Task: estimate the TPSS result for AlIn5WO12 (No. 1) (remark: doubtful: it includes the strain energy of another functional's geometry).
Answer: ΔE_mix vs. R-3 Al6WO12 and R-3 In6WO12 16.29 meV/atom